DFT results

KLaS₂ (R3̄m), nitrogen dopant on a sulfur site, in the growth that favours it most by r²SCAN+rVV10 with HSE06 band edges → formation energy with Fermi level in mid gap 1.19 eV
Li₆NBr₃ (Ibca), carbon dopant on a nitrogen site, site 8a at 0 0 0, in the growth that favours it most by r²SCAN with HSE06 band edges → formation energy with Fermi level in mid gap 2.34 eV
K₂AlF₅·H₂O (Cmcm), fluorine-on-oxygen antisite, in the growth that favours it most by r²SCAN with HSE06 band edges → formation energy with Fermi level in mid gap 1.80 eV
Rb2SeI2Cl4 (I4/m), S on Cl's site, in equilibrium with the phases into which the crystal would decompose by r²SCAN+rVV10 with HSE06 band edges → formation energy with Fermi level in mid gap 0.82 eV
Ca4SiN4 (P21/c), La on Ca's site, site 4e at 0.05 0.08 0.38, in the growth that favours it most by r²SCAN with HSE06 band edges → formation energy with Fermi level in mid gap -0.36 eV
B-type Sc₂O₃ (C2/m), fluorine dopant on an oxygen site, site 4i at 0.03 0 0.66, in the growth that favours it most by r²SCAN with HSE06 band edges (remark: further charges may be stable) → formation energy with Fermi level in mid gap -1.54 eV
Li₄UO₅ (I4/m), fluorine dopant on an oxygen site, site 8h at 0.09 0.71 0, in the growth that favours it most by r²SCAN with HSE06 band edges → formation energy with Fermi level in mid gap -0.03 eV
Cs2RbInP2 (Ibam), Rb on In's site, in the growth that favours it most by r²SCAN+rVV10 with HSE06 band edges (remark: further charges may be stable) → formation energy with Fermi level in mid gap 2.16 eV
CdZnSe₂ (P4̄m2), selenium-on-cadmium antisite, in the growth that favours it most by r²SCAN+rVV10 with HSE06 band edges (remark: further charges may be stable) → formation energy with Fermi level in mid gap 1.47 eV
Ga₄GeSb₂Te (I4̄2m), germanium-on-antimony antisite, in the growth that favours it most by r²SCAN+rVV10 with HSE06 band edges → formation energy with Fermi level in mid gap -0.09 eV
enargite-type Cu₃PS₄, fluorine dopant on a sulfur site, site 4b at 0.24 0.67 0.62, in the growth that favours it most by r²SCAN with HSE06 band edges → formation energy with Fermi level in mid gap 1.40 eV
Y4Ga2O9 (P21/c), interstitial O, in the growth that favours it most by r²SCAN with HSE06 band edges → formation energy with Fermi level in mid gap 0.96 eV
Rb₂TbScTe₄ (P2/m), barium dopant on a rubidium site, site 1e at 0.5 0.5 0, in the growth that favours it most by r²SCAN+rVV10 with HSE06 band edges → formation energy with Fermi level in mid gap -0.09 eV
BaGe₂O₅ (Cmce), hydrogen interstitial, in the growth that favours it most by r²SCAN with HSE06 band edges (remark: further charges may be stable) → formation energy with Fermi level in mid gap -0.44 eV
InSiTe3 (P-31m), interstitial H, in the growth that favours it most by r²SCAN+rVV10 with HSE06 band edges → formation energy with Fermi level in mid gap 1.38 eV
BaMgF₄ (Cmc2₁), oxygen dopant on a fluorine site, site 4a at 0 0.48 0.35, in the growth that favours it most by r²SCAN with HSE06 band edges → formation energy with Fermi level in mid gap 1.39 eV
ZnAlSbTe (R3m), fluorine dopant on a tellurium site, in the growth that favours it most by r²SCAN+rVV10 with HSE06 band edges → formation energy with Fermi level in mid gap 2.55 eV
LiGaSi2O6 (C2/c), Mg on Li's site, in the growth that favours it most by r²SCAN with HSE06 band edges (remark: The perfect crystal gains by a distortion that a defect or a carrier set off in another calculation, so it is probably unstable at 0 K, and these numbers are for the undistorted form) → formation energy with Fermi level in mid gap -0.37 eV
Mg₆CdZnO₈ (P4/mmm), cadmium monovacancy, in the growth that favours it most by r²SCAN with HSE06 band edges (remark: further charges may be stable) → formation energy with Fermi level in mid gap -0.74 eV
NaLuS₂ (R3̄m), chlorine dopant on a sulfur site, in the growth that favours it most by r²SCAN with HSE06 band edges (remark: further charges may be stable) → formation energy with Fermi level in mid gap -0.67 eV
Mg2HfO4 (C2/m), interstitial O, in the growth that favours it most by r²SCAN with HSE06 band edges → formation energy with Fermi level in mid gap 1.68 eV
SrCaP2 (P-62m), Se on P's site, site 4h at 1/3 2/3 0.31, in the growth that favours it most by r²SCAN+rVV10 with HSE06 band edges → formation energy with Fermi level in mid gap 1.45 eV
baghdadite (Ca₃ZrSi₂O₉), oxygen monovacancy, site 4e at 0.34 0.61 0.02, in the growth that favours it most by r²SCAN with HSE06 band edges → formation energy with Fermi level in mid gap 0.23 eV
K2Ge(IO3)6 (R-3), Cl on O's site, site 18f at 0.05 0.57 0.36, in equilibrium with the phases into which the crystal would decompose by r²SCAN with HSE06 band edges (remark: further charges may be stable) → formation energy with Fermi level in mid gap 2.55 eV